DFT results

HSE03 gives Sc2AuIn in P4/mmm (at 1 GPa) (remark: doubtful) a mean Fermi velocity of 5.577 10⁵ m/s. rev-vdW-DF2 predicts that cubic TiIrCdAl in F-43m (remark: doubtful: it includes the strain energy of another functional's geometry) has a formation energy of -0.40 eV/atom. DFT (PBEsol) predicts that rhombohedral In5Al2As5Bi2 in R3m (remark: without LO-TO splitting) has a highest zone-center phonon of 343 cm-1. GAM gives trigonal AlPSiS in P3m1 a theoretical band gap of 1.42 eV. DFT (PBEsol) gives orthorhombic ordered Mg0.25Zn0.75O in Pmm2 a formation energy of -1.76 eV/atom. PET-OMat-S (machine-learned potential) gives tetragonal RhCuGa2 in I-4m2 a shear modulus (Hill average) of 37.48 GPa, a Young's modulus (Hill average) of 103.1 GPa, an elastic constant C11 of 187.6 GPa, an elastic constant C12 of 174.8 GPa, an elastic constant C13 of 82.93 GPa and an elastic constant C33 of 202.9 GPa. HISS gives TiVRhGa in F-43m a magnetic moment of 0.75 μB/atom. DFT (r2SCAN) gives hexagonal Zr5TiO6 in P-6 a density of states within about 0.4 eV of the Fermi level of 0.083 states/eV per atom, a highest zone-centre vibration of the computed cell of 549.4 cm⁻¹ and an energy of mixing from TiO and ZrO in the P-62m structure of 21.39 meV/atom.